First-principles data

YAl2Si2 (space group P-3m1, no. 164) | DFT (r2SCAN) | root-mean-square displacement of yttrium along the c axis at 298 K 0.075 Å | √⟨u_⊥c²⟩ of Y at 298 K 0.083 Å | root-mean-square displacement of aluminum along the c axis at 298 K 0.087 Å | √⟨u_⊥c²⟩ of Al at 298 K 0.089 Å | root-mean-square displacement of silicon along the c axis at 298 K 0.082 Å | √⟨u_⊥c²⟩ of Si at 298 K 0.080 Å
Sr2MnSbO6 (space group I4/m, no. 87) | r²SCAN+U | root-mean-square displacement of oxygen along the c axis at 298 K 0.096 Å | √⟨u_⊥c²⟩ of O at 298 K 0.085 Å
γ-Na2UF6 | r²SCAN+U | rms displacement of F along the a axis at 298 K 0.133 Å | square root of the b-axis mean-square displacement of F at 298 K 0.120 Å | root-mean-square displacement of fluorine along the c axis at 298 K 0.132 Å
AlPS4 (aluminum thiophosphate) (space group I222, no. 23) | r²SCAN+rVV10 | rms displacement of Al along the a axis at 298 K 0.100 Å | square root of the b-axis mean-square displacement of Al at 298 K 0.182 Å | root-mean-square displacement of aluminum along the c axis at 298 K 0.184 Å | rms displacement of P along the a axis at 298 K 0.099 Å | square root of the b-axis mean-square displacement of P at 298 K 0.164 Å | root-mean-square displacement of phosphorus along the c axis at 298 K 0.157 Å
BaSnO2 (space group P21/c, no. 14) | DFT (r2SCAN) | rms displacement of Ba along the a axis at 298 K 0.120 Å | square root of the b-axis mean-square displacement of Ba at 298 K 0.105 Å | root-mean-square displacement of barium along the c axis at 298 K 0.100 Å | rms displacement of Sn along the a axis at 298 K 0.090 Å | square root of the b-axis mean-square displacement of Sn at 298 K 0.102 Å | root-mean-square displacement of tin along the c axis at 298 K 0.104 Å
SrFeF4 (space group I4/mcm, no. 140) | r²SCAN+U | root-mean-square displacement of strontium along the c axis at 298 K 0.098 Å | √⟨u_⊥c²⟩ of Sr at 298 K 0.091 Å | root-mean-square displacement of iron along the c axis at 298 K 0.084 Å | √⟨u_⊥c²⟩ of Fe at 298 K 0.136 Å | root-mean-square displacement of fluorine along the c axis at 298 K 0.134 Å | √⟨u_⊥c²⟩ of F at 298 K 0.134 Å
BaZnOS (barium zinc oxysulfide) (space group Cmcm, no. 63) | DFT (r2SCAN) | rms displacement of Ba along the a axis at 298 K 0.089 Å | square root of the b-axis mean-square displacement of Ba at 298 K 0.096 Å | root-mean-square displacement of barium along the c axis at 298 K 0.091 Å | rms displacement of Zn along the a axis at 298 K 0.088 Å | square root of the b-axis mean-square displacement of Zn at 298 K 0.085 Å | root-mean-square displacement of zinc along the c axis at 298 K 0.085 Å
Zn2MnAl3S8 (space group R-3m, no. 166) | DFT (r2SCAN) | root-mean-square displacement of zinc along the c axis at 298 K 0.093 Å | √⟨u_⊥c²⟩ of Zn at 298 K 0.092 Å | root-mean-square displacement of manganese along the c axis at 298 K 0.078 Å | √⟨u_⊥c²⟩ of Mn at 298 K 0.087 Å | root-mean-square displacement of aluminum along the c axis at 298 K 0.091 Å | √⟨u_⊥c²⟩ of Al at 298 K 0.088 Å